[PBEsol] tungsten in Im-3m, Mg_W at a ⟨100⟩-type edge dislocation, Burgers vector ⟨100⟩, line along ⟨011⟩, glide plane (011), one defect per 8.9 Å of line: nearest-neighbor distance of Mg in the bulk = 2.77 angstrom, q_Löwdin(Mg), bulk = 1.20 e